Calculated properties

Formula & System & Functional & Remark & ΔE_vac relative to the adsorbate-free surface [eV] \\
\hline
β-Si3N4(0001) surface with 6.0 NH2 and 6.0 NH groups per nm² & reacted trifluoroacetylacetone (enol) (split into C5H4F3O2 (with no bond to the surface) and H (on N)), coverage = 0.67/nm2 & r²SCAN on r²SCAN+rVV10 geometries & other products may be lower & 0.76 \\
α-cristobalite SiO2(101) with 2.4 OSiMe3 and 2.4 OH per nm² & intact adsorbed ZrCp(NMe2)3, coverage 0.61 per nm² & r²SCAN on r²SCAN+rVV10 geometries & one of several forms of this termination & 0.11 \\
fluorinated (-111) face of monoclinic-phase HfO2 carrying 18.3 fluorine atoms per square nanometer & intact adsorbed HfCp(NMe2)3, coverage = 0.76/nm2 & r²SCAN on r²SCAN+rVV10 geometries & the surface is metastable, as it has a lower form; a bond of the surface opens & -2.11 \\
dimerized Ge(100) (2×1) with a monolayer of H, one on each dimer atom & adsorbed product of the step Ge-H* + Si2Cl6 → Ge-Si(SiCl3)Cl2* + HCl (SiCl3 = trichlorosilyl), coverage = 0.78/nm2 & r²SCAN on r²SCAN+rVV10 geometries & the product may have lower forms & 0.26 \\
clean (110)-oriented GaAs surface & intact adsorbed O2, coverage = 0.74/nm2 & r²SCAN on r²SCAN+rVV10 geometries & a bond of the surface opens & 0.05 \\
Si0.5Ge0.5(100)(2×1) surface with one hydrogen atom bonded to each end of every dimer & adsorbed product of the step Si-H* + ZrCl4 → Si-ZrCl3* + HCl, coverage = 0.82/nm2 & r²SCAN on r²SCAN+rVV10 geometries & one random arrangement of the alloy; the product may have lower forms & 0.16 \\
Si(100)-(2×1), with one OH and one H on each dimer, and every OH on the same side of the row & intact adsorbed benzaldehyde, coverage 0.85 per nm² & r²SCAN on r²SCAN+rVV10 geometries & the surface is metastable, as it has a lower form; at best metastable, as a reacted form is lower & -0.38 \\
bare monoclinic ZrO2(-111) & intact adsorbed SiH2Cl2, coverage 0.75 per nm² & r²SCAN on r²SCAN+rVV10 geometries & at best metastable, as a reacted form is lower & 0.55 \\
hydroxylated wurtzite ZnO(10-10) with 3.0 on-top OH, 3.0 μ-OH and 3.0 H2O per square nanometre & adsorbed product of the step O-H* + ZnEt2 → O-ZnEt* + C2H6, coverage = 0.75/nm2 & r²SCAN on r²SCAN+rVV10 geometries & the product may have lower forms & 0.00 \\
clean (101) face of TiO2 in the anatase structure & intact adsorbed AlEt3, coverage = 0.86/nm2 & r²SCAN on r²SCAN+rVV10 geometries & at best metastable, as a reacted form is lower & -0.10 \\
non-crystalline Al2O3 carrying 7.2 OH per nm² of surface & intact adsorbed 2,2,6,6-tetramethyl-3,5-heptanedione (enol), coverage = 0.45/nm2 & r²SCAN on r²SCAN+rVV10 geometries & one small patch, and a learned potential made the glass; the surface is metastable, as it has a lower form & -0.58 \\
bare (010) β-Ga2O3 & intact adsorbed HCOOH, coverage = 0.73/nm2 & r²SCAN on r²SCAN+rVV10 geometries & the surface is metastable, as it has a lower form; at best metastable, as a reacted form is lower; a bond of the surface opens & 0.05 \\
surface-hydroxylated bixbyite-structured In2O3(111) bearing 3.4 bridge-bonded OH per nm² & adsorbed product of the step O-GaEt2* + H2O → O-GaEt(OH)* + C2H6 (earlier: GaEt3 binds at O-H and loses Et as C2H6), coverage = 0.56/nm2 & r²SCAN on r²SCAN+rVV10 geometries & the product may have lower forms & 0.28 \\
GaN(10-10) slab with each top Ga terminated by a single NH2 and each top N by a single H & adsorbed product of the step N-H* + GaMe3 → N-GaMe2* + CH4, coverage = 1.01/nm2 & r²SCAN on r²SCAN+rVV10 geometries & the product may have lower forms & 0.09 \\
clean (110)-oriented In0.5Ga0.5As surface & reacted XeF2 (split into Xe (with no bond to the surface), F (on Ga) and F (on As)), coverage = 0.69/nm2 & r²SCAN on r²SCAN+rVV10 geometries & the alloy is an ordered stand-in; other products may be lower & 0.20 \\
hydroxylated bixbyite Y2O3(111), with 3.1 bridging OH per nm² & adsorbed product of the step OH* + CF3COOH → O2CCF3* + H2O, coverage 0.52 per nm² & r²SCAN on r²SCAN+rVV10 geometries & the product may have lower forms & 0.32 \\
amorphous Ta2O5 with 4.7 OH per nm² & adsorbed product of the step O-H* + Ti(OiPr)4 → O-Ti(OiPr)3* + iPrOH, coverage 0.79 per nm² & r²SCAN on r²SCAN+rVV10 geometries & one small patch, and a learned potential made the glass; the surface is metastable, as it has a lower form; the product may have lower forms & -0.08 \\
AlN(0001), with three F for every four top Al atoms & intact adsorbed SiCl4, coverage 1.00 per nm² & r²SCAN on r²SCAN+rVV10 geometries & the slab has an unscreened polarization field; at best metastable, as a reacted form is lower; a bond of the surface opens & 0.25 \\
clean (110)-oriented InP surface & reacted Sn(NMe2)4 (split into C6H18N3Sn (on In) and C2H6N (on P)), coverage = 0.68/nm2 & r²SCAN on r²SCAN+rVV10 geometries & other products may be lower & -0.50 \\
bare diamond(100) with an (2×1) reconstruction of symmetric dimers & intact adsorbed acetylacetone (enol), coverage = 0.99/nm2 & r²SCAN on r²SCAN+rVV10 geometries & at best metastable, as a reacted form is lower & -0.52 \\